Computed values

r2SCAN+D3(BJ) predicts that neutral Ga_Sc in Sc6Ga2O (space group Fm-3m, no. 225) (36-atom simulation cell) has a mean density of states in a window of roughly ±0.4 eV centred on EF of 0.912 states/eV per atom. GGA-PBEsol gives Mg3LaY2Ir3 (space group Amm2, no. 38) a K0 of 96 GPa. HSE06+D3 predicts that GeSSe (space group P21/c) has a computed bandgap of 2.96 eV. GGA-PBEsol predicts that Mn2FeNi (space group I-4m2, no. 119) (remark: doubtful) has a total magnetic moment per atom of 0.50 μB/atom.